Task: estimate the PBEsol result for the (101) BaRuP surface (P4/nmm, tetragonal) (11.2 Å thick layer).
Answer: N(E) within ~0.2 eV of EF 0.774 states/eV per atom

Q: What does PET-OMat-S (machine-learned potential) give for MgCd2HgTe4 (R3m)?
A: The polycrystalline shear modulus in the Voigt-Reuss-Hill approximation is 12.88 GPa, the modulus of elasticity (Hill average) is 34.30 GPa, the elastic modulus C11 is 55.23 GPa, the elastic modulus C12 is 25.60 GPa, the elastic modulus C13 is 21.58 GPa and the elastic modulus C33 is 57.69 GPa.

Q: What does GFN1-xTB (tight binding) give for Si5Ge2CSn2 (Cm, monoclinic)?
A: The polycrystalline shear modulus in the Voigt-Reuss-Hill approximation is 35.98 GPa, the modulus of elasticity (Hill average) is 95.02 GPa, the Γ-point frequency of the computational cell's topmost phonon branch is 764.4 cm⁻¹, the Poisson's ratio νH in the Hill approximation is 0.321, the Vickers hardness (empirical model) is 5.432 GPa and the polycrystalline longitudinal sound velocity is 5.703 km s⁻¹.

Q: What does PBEsol give for a V_Sr^{0} center in SrCr2As2 (I4/mmm, tetragonal) (25-site supercell) (remark: not the ground state)?
A: The N(E) within ~0.4 eV of EF is 0.833 states/eV per atom, the spin polarisation near the Fermi level is 8.94 %, the net magnetic moment of the simulation cell (spin only) is 20.72 Bohr magnetons and the highest spin magnetic moment among all atomic sites is 1.996 Bohr magnetons.

Q: What does rVV10 give for a neutral vanadium antisite on the W site (site 2 of 2) in ordered WVS3.5Se0.5 (P3m1, trigonal) (36-site supercell)?
A: The N(E) within ~0.4 eV of EF is 0.336 states/eV per atom, the spin polarisation near the Fermi level is -17.56 %, the net magnetic moment of the simulation cell (spin only) is 5.157 Bohr magnetons and the highest spin magnetic moment among all atomic sites is 0.796 Bohr magnetons.

Task: estimate the HSE06 result for the (110) surface of Pb5SSe2Te2 (I4mm) (8.8 Å film).
Answer: VBM depth below vacuum 4.92 eV

Task: estimate the PBEsol result for a Bi_Ti center (site 1 of 2) in La2Ti2SiO9 (C2/m, monoclinic) (1/4 substitution) (remark: doubtful).
Answer: net magnetic moment of the simulation cell (spin only) 0.476 Bohr magnetons and highest spin magnetic moment among all atomic sites 0.095 Bohr magnetons

Q: What does SOGGA11-X give for a W_La center in double perovskite MgLa2GeO6 (1/6 substitution) (remark: doubtful)?
A: The computed max. energy gap near EF is 4.971 eV.

Task: estimate the r2SCAN result for an I_Se center in Cu2HgGeS2Se2 (C2, monoclinic) (1/8 substitution).
Answer: a 12.21 Å, unit cell dimension b 5.683 Å, c 5.694 Å, avg. dopant–NN distance (4 neighbors) 2.815 Å and relative change in volume per atom 2.815 %

Task: estimate the BEEF-vdW result for the (101) Ru2IrCuAl2 surface (P4/mmm, tetragonal) (8.4 Å thick layer).
Answer: work function Φ 4.50 eV

Q: What does HSE06 give for an As_Sn center (5-fold site) in Ba3Au8Sn3 (P-1, triclinic) (1/6 substitution)?
A: The N(E) within ~0.4 eV of EF is 0.348 states/eV per atom.

Q: What does HSE06 give for the (101) surface of Hg2SiTe4 (I-42m) (5.6 Å film)?
A: The computed band gap is 2.23 eV.

Q: What does r2SCAN give for an As_Se center in Ga2SSeTe (Cc, monoclinic) (1/6 substitution)?
A: The computed max. energy gap near EF is 1.885 eV and the computed energy of the lowest unoccupied state relative to the highest occupied state is 0.000 eV.

Q: What does HSE06 give for the (010) Sr2CaAu surface (Pnma, orthorhombic) (20.6 Å thick layer)?
A: The work function Φ is 2.58 eV.

Task: estimate the PBEsol+D3(BJ) result for a (001) film of AuBiO2 (ca. 12 Å thick, in the ordered crystal's own setting).
Answer: electron affinity χ 3.24 eV

Task: estimate the SevenNet-l3i5 (machine-learned potential) result for a neutral F interstitial in In3GaAs4 (R3m) (48-atom cell, from the pure elements).
Answer: defect formation energy -2.55 eV

Q: What does HSE06 give for Sb substituting for Co in Co2HfSi2 (I4/mmm) (1 in 10)?
A: The N(E) within ~0.4 eV of EF is 0.339 states/eV per atom.

Task: estimate the r2SCAN result for BaMgAg (P4/nmm).
Answer: a 4.719 Å, c 8.614 Å, density ρ 4.665 g/cm3, mean distance to the closest neighbouring atom 3.107 Å and closest atom–atom distance 2.887 Å

Task: estimate the r²SCAN+D3(BJ)-ATM result for the (110) Ba2Ir3O8 surface (C2/m, monoclinic) (11.1 Å thick layer) (remark: doubtful: it includes the strain energy of another functional's geometry).
Answer: E_surf 0.93 J/m²

Q: What does PBEsol+SOC give for a U_i^{0} center in UCd2O5 (C2/c, monoclinic) (32-site supercell) (remark: doubtful: the moment doesn't fit the electron count, so bands are partly filled on this k-mesh)?
A: The net magnetic moment of the simulation cell (spin only) is 4.51 Bohr magnetons, the highest spin magnetic moment among all atomic sites is 1.156 Bohr magnetons and the max. abs. orbital moment on a single atom is 1.370 Bohr magnetons.

Task: estimate the HSE06 result for MnCo5Ga4 (P4/mmm, tetragonal).
Answer: N(E) within ~0.2 eV of EF 0.367 states/eV per atom, spin polarisation near the Fermi level -20.91 % and highest spin magnetic moment among all atomic sites 3.664 Bohr magnetons

Q: What does r2SCAN give for Fe8Pt (I4/mmm)?
A: The N(E) within ~0.2 eV of EF is 0.431 states/eV per atom, the spin polarisation near the Fermi level is -49.00 % and the highest spin magnetic moment among all atomic sites is 2.789 Bohr magnetons.

Q: What does r2SCAN give for a Mn_Co center (site 2 of 3) in FeCo5Pt6 (P4/mmm, tetragonal) (20% Mn doping)?
A: The N(E) within ~0.4 eV of EF is 0.712 states/eV per atom, the spin polarisation near the Fermi level is -55.54 %, the net magnetic moment of the simulation cell (spin only) is 17.44 Bohr magnetons and the highest spin magnetic moment among all atomic sites is 3.912 Bohr magnetons.

Task: estimate the LDA result for a sheet of brucite-type H2CoO2 (1-layer).
Answer: work function Φ 1.94 eV